## loss of one F atom from adsorbed SiHF2 to the Ru(0001) surface, leaving SiHF* and F*
harmonic transition-state theory on r2SCAN+rVV10//rev-vdW-DF2 results
remark: the same calculation in rev-vdW-DF2 missed its lab check on barriers; further bonds break past the saddle
log10 of the forward rate constant in s⁻¹ at 200 °C: 1.0
log10 of the forward rate constant in s⁻¹ at 300 °C: 3.1
log10 of the forward rate constant in s⁻¹ at 400 °C: 4.6

## reaction Rh(acac)(CO)2* → Rh(acac)(CO)* + CO* on Rh(111) precovered with 23.5 B per nm², 1.57 nm² cell, acac: acetylacetonate
harmonic transition-state theory on r2SCAN+rVV10//rev-vdW-DF2 results
remark: the same calculation in rev-vdW-DF2 missed its lab check on clean surfaces' barriers; the surface itself rearranges; the layer has a lower arrangement that the search missed; the search may have missed a lower arrangement of the layer; only an estimate, as no saddle converged; the slab's lower magnetic state isn't used; may be too fast, as any rise to the separated fragments isn't counted
log10 of the forward rate constant in s⁻¹ at 200 °C: 1.2
log10 of the forward rate constant in s⁻¹ at 300 °C: 3.4
log10 of the forward rate constant in s⁻¹ at 400 °C: 4.9

## the reaction BH2OH* → BH2* + OH* on Mo(321)
harmonic transition-state theory on optB88-vdW//rev-vdW-DF2 results
remark: the same calculation in rev-vdW-DF2 missed its lab check on barriers
log10 of the forward rate constant in s⁻¹ at 200 °C: 10.2
log10 of the forward rate constant in s⁻¹ at 300 °C: 10.7
log10 of the forward rate constant in s⁻¹ at 400 °C: 11.1
log10 of the backward rate constant in site⁻¹ s⁻¹ at 300 °C and unit coverages: 1.2
base-10 logarithm of the reactive sticking coefficient at 300 °C: 0.0